[r2SCAN meta-GGA] Y₂NiZn in Fm3̄m, Cu-for-Ni substitution, 1 out of 8: length of lattice vector a = 6.941 angstrom, avg. dopant–NN distance (8 neighbors) = 3.037 angstrom, volume change per atom = 0.517 %
[r2SCAN+D3(BJ)] Ga₁₅Al₉Se₁₂PS₁₁ in P31m: length of lattice vector a = 6.374 angstrom, cell parameter along the c axis = 31.41 angstrom
[r2SCAN meta-GGA] BaSbAs in P3m1, Ni-for-As substitution, 1 out of 9: length of lattice vector a = 4.800 angstrom, cell parameter along the c axis = 4.861 angstrom, avg. dopant–NN distance (3 neighbors) = 2.446 angstrom, volume change per atom = -1.503 %
[r2SCAN+rVV10] ZrSn₃Se₈ in P1̄: length of lattice vector a = 3.811 angstrom, unit cell dimension b = 6.649 angstrom, cell parameter along the c axis = 12.96 angstrom
[DFT (PBEsol)] YAu₆Al in C2/m: length of lattice vector a = 9.226 angstrom, unit cell dimension b = 4.302 angstrom, cell parameter along the c axis = 7.859 angstrom, calculated density = 15.15 g/cm^3, average nearest-neighbor distance ⟨dNN⟩ = 2.743 angstrom, β (conventional cell) = 114.2 °
[r2SCAN meta-GGA] CoNi₂CuAl₄ in R3̄m: length of lattice vector a = 4.059 angstrom, cell parameter along the c axis = 19.97 angstrom
[r2SCAN meta-GGA] Mo₃Pt₅ in Cmmm: length of lattice vector a = 7.782 angstrom, unit cell dimension b = 8.127 angstrom, cell parameter along the c axis = 3.852 angstrom, calculated density = 17.22 g/cm^3, average nearest-neighbor distance ⟨dNN⟩ = 2.727 angstrom, mean separation ⟨d⟩ between molybdenum and its 12 closest neighbors = 2.775 angstrom
[r2SCAN meta-GGA] La2Pt4Ga3Si in P-4m2: length of lattice vector a = 4.346 angstrom, cell parameter along the c axis = 10.17 angstrom